First-principles data

PET-OMat-S (machine-learned potential) run on TiHfCN in P3m1, no. 156 finished: bulk modulus B = 210 GPa
PBE+SOC run on magnesium telluride in Fm-3m, no. 225 finished: bulk modulus B = 46 GPa
PBE run on ordered Ge0.25Si0.75O2 in P2/m, no. 10, fixed SnSi3O8 cell finished: bulk modulus B = 170 GPa
PET-OMAD-S (machine-learned potential) run on W6PdZn in P4/mmm finished: bulk modulus B = 286 GPa
PBE run on ordered Si0.5Ge0.5 in Pmma, no. 51 finished: bulk modulus B = 74 GPa
EAM (force field) run on Fe8Co7Ni in P4/mmm, no. 123 finished: bulk modulus B = 179 GPa
PBEsol run on tungsten in Im-3m, no. 229 finished: bulk modulus B = 326 GPa [observed: bulk modulus = 311.5 GPa]
PBE+rVV10L run on Cu in Fm-3m finished: bulk modulus B = 147 GPa [observed: bulk modulus = 137 GPa (fcc, 298 K)]